Simulation summary

Sr<sub>2</sub>RhAs (No. 38)
functional: r2SCAN+rVV10
orbital-resolved DOS at E<sub>F</sub> for Sr 4d (eV⁻¹ per Sr atom): 0.19
orbital-resolved DOS at E<sub>F</sub> for Rh 4d (eV⁻¹ per Rh atom): 0.41
orbital-resolved DOS at E<sub>F</sub> for As 4s (eV⁻¹ per As atom): 0.002
orbital-resolved DOS at E<sub>F</sub> for As 4p (eV⁻¹ per As atom): 0.29

SrMg<sub>3</sub>Br<sub>8</sub> (No. 166)
functional: r2SCAN+rVV10 shifted to the HSE06 gap
long-wavelength limit of the optical refractive index n<sub>∞</sub>: 1.81
electronic part of the relative permittivity (ε<sub>el</sub>): 3.29
refractive index at 589 nm: 1.85
optical anisotropy Δn in the long-wavelength limit: 0.030
birefringence at 589 nm: 0.032
reciprocal dispersive power: 35

Cs<sub>2</sub>Nd<sub>2</sub>PaS<sub>6</sub> (No. 12)
functional: r2SCAN+rVV10
Pa spin moment magnitude (with SOC, without 4f moments): 0.86 μ_B
net spin magnetisation M<sub>spin</sub> of the non-4f electrons with SOC: 0.95 μB per formula unit

TaNi<sub>4</sub>Ga<sub>3</sub> (No. 166)
functional: r2SCAN meta-GGA
average volume of tantalum atoms by Bader partitioning: 13.2 Å3
average volume of nickel atoms by Bader partitioning: 12.5 Å3
average volume of gallium atoms by Bader partitioning: 12.4 Å3

CsPOS<sub>2</sub> (No. 71)
functional: r2SCAN+rVV10
m<sub>h</sub>* along a: 0.53 mₑ
hole mass along the b-axis: 6.7 mₑ
hole effective mass along the c axis: 14 mₑ

Ca<sub>3</sub>Ga<sub>3</sub>N<sub>5</sub> (No. 2)
functional: r2SCAN shifted to the HSE06 gap
long-wavelength limit of the optical refractive index n<sub>∞</sub>: 2.28
electronic part of the relative permittivity (ε<sub>el</sub>): 5.20
refractive index at 589 nm: 2.38
optical anisotropy Δn in the long-wavelength limit: 0.061
birefringence at 589 nm: 0.065
reciprocal dispersive power: 16

TlGeIBr<sub>2</sub> (No. 8)
functional: r2SCAN+rVV10
energy separation between the two highest valence bands: 1.80 eV

Na<sub>2</sub>YAcSe<sub>4</sub> (No. 10)
functional: r2SCAN+rVV10 shifted to the HSE06 gap
refractive index along a* (λ = 589 nm): 2.37
real part of the refractive index for E ∥ b at 589 nm: 2.50
c-axis refractive index at 589 nm: 2.52